crystal  space group  system  theory  remark  result
cubic AlRu  Pm-3m  gallium atoms randomly occupying aluminum lattice sites, 25.0 per 100 lattice sites, or 50% of the Al sites  PBEsol  -  typical distance from Al to the nearest Al 2.95 Å; typical distance from Al to the nearest Ga 2.97 Å; typical distance from Al to the nearest Ru 2.57 Å; typical distance from Ga to the nearest Ga 2.99 Å; typical distance from Ga to the nearest Ru 2.56 Å; typical distance from Ru to the nearest Ru 2.96 Å
Sc2Al  P63/mmc  randomly placed Al vacancies, 5.9 per 100 lattice sites, or 18% of the Al sites  PBEsol  many defects may have changed form on relaxing  typical distance from Al to the nearest Al 4.01 Å; typical distance from Al to the nearest Sc 2.80 Å; typical distance from Sc to the nearest Sc 3.03 Å